Calculated properties

When a (010)-oriented surface of Ca₂PtO₄ (#55) (O-terminated, with Pt beneath, from the bulk band edges) is calculated with r2SCAN, the ionization potential is 5.92 eV.

When a (100)-oriented surface of Sr₂Hf₃O₈ (#12) (Sr-terminated, with 4 O beneath, from the bulk band edges) is calculated with r2SCAN, the ionization potential is 3.63 eV.

We ran r²SCAN+rVV10 on a (101̄)-oriented surface of InSb₃S₆ (#11) (terminated by S (out of SbS), with In and S beneath, from the bulk band edges) and found that its ionization potential is 6.07 eV.

We ran r²SCAN+rVV10 on the (0001) surface of Sr2CaBi2 (P-3m1) (ending in Sr over Bi, from the bulk band edges) and found that its ionization potential is 2.91 eV.